Computed values

Q: What does GGA-PBEsol give for CdGa<sub>2</sub>MgNi<sub>4</sub> in #65 (remark: doubtful: it relaxed to a cell whose proportions differ from the given one's by over 8%)?
A: The ΔE<sub>f</sub> is -0.24 eV/atom.

Q: What does optPBE-vdW give for F<sub>6</sub>PdRu in #143 (remark: doubtful: it includes the strain energy of another functional's geometry)?
A: The ΔE<sub>f</sub> is -1.60 eV/atom.

Q: What does r²SCAN give for Cu<sub>2</sub>MgS<sub>4</sub>Si in #121?
A: The ΔE<sub>f</sub> is -0.86 eV/atom.

Task: estimate the TM result for SSe<sub>5</sub>Ti<sub>2</sub>V in #156 (remark: doubtful: it includes the strain energy of another functional's geometry).
Answer: ΔE<sub>f</sub> -1.06 eV/atom

Q: What does MS0 give for AgAlGaPd<sub>5</sub> in #107?
A: The ΔE<sub>f</sub> is -0.57 eV/atom.

Q: What does OFR2 give for Mo<sub>2</sub>Se in #164 (remark: doubtful: it includes the strain energy of another functional's geometry)?
A: The ΔE<sub>f</sub> is 0.20 eV/atom.

Task: estimate the MACE-MPA-0 (machine-learned potential) result for Al<sub>7</sub>Nb<sub>2</sub>Ni<sub>2</sub>Ta in #8.
Answer: ΔE<sub>f</sub> -0.31 eV/atom

Q: What does r2SCAN+D3(BJ) give for O<sub>2</sub>Sb<sub>3</sub>Se<sub>3</sub> in #139?
A: The ΔE<sub>f</sub> is -0.65 eV/atom.

Q: What does MS-PBEl give for GeV<sub>7</sub> in #200?
A: The ΔE<sub>f</sub> is -0.20 eV/atom.

Task: estimate the r²SCAN result for HfTiMoPd in P4mm.
Answer: ΔE<sub>f</sub> -0.45 eV/atom

Task: estimate the PET-OMat-S (machine-learned potential) result for ZrCuGa in P63/mmc.
Answer: ΔE<sub>f</sub> -0.44 eV/atom

Task: estimate the r²SCAN result for AuIn<sub>3</sub>P<sub>2</sub>Te<sub>2</sub> in #115.
Answer: ΔE<sub>f</sub> -0.31 eV/atom

Task: estimate the DFT-LDA result for BrNPbSr in #160.
Answer: ΔE<sub>f</sub> -1.04 eV/atom

Experimentally, HgS (P3121) has a formation enthalpy of -58.2 kJ/mol, or -0.302 eV/atom (298 K, red form).
Q: What does DFT-LDA give for HgS in #136 (remark: doubtful: it includes the strain energy of another functional's geometry)?
A: The ΔE<sub>f</sub> is -0.19 eV/atom.

Q: What does HSE give for TaVW2 in Fm-3m?
A: The ΔE<sub>f</sub> is -0.04 eV/atom.

Task: estimate the SCAN+rVV10 result for CSe<sub>2</sub> in #167 (remark: doubtful: it includes the strain energy of another functional's geometry).
Answer: ΔE<sub>f</sub> 0.73 eV/atom